At the r2SCAN level, an N dangling bond (backed by three Ga) near the interface of SiO₂ on the polar faces of GaN (1.0 Å into the GaN from interface 2, the N face, (000-1), of GaN against SiO2, total charge +1, reaction: N-H + H on an anion → bare N + H2) (remark: one path at one site in one model; not checked against measurements) shows an energy of the initial state relative to the neutral dangling bond alone, H2 in the gas and a hole at the valence edge of GaN of -4.12 eV.